Computed values

1. near-interfacial Ge DB with three back bonds to Si in a stack of SiO2 on strain-relaxed (001) Si0.75Ge0.25, 0.5 Å into the Si0.75Ge0.25 from interface 2, total charge +1, reaction: Ge-H + H on an anion → bare Ge + H2: HSE06 hybrid DFT (remark: one path at one site in one model; this method missed its lab check) energy of the initial state relative to the neutral dangling bond alone, H2 in the gas and a hole at the valence edge of Si0.75Ge0.25 -0.07 eV, energy of the transition state relative to the neutral dangling bond alone, H2 in the gas and a hole at the valence edge of Si0.75Ge0.25 0.33 eV, energy of the final state relative to the neutral dangling bond alone, H2 in the gas and a hole at the valence edge of Si0.75Ge0.25 0.20 eV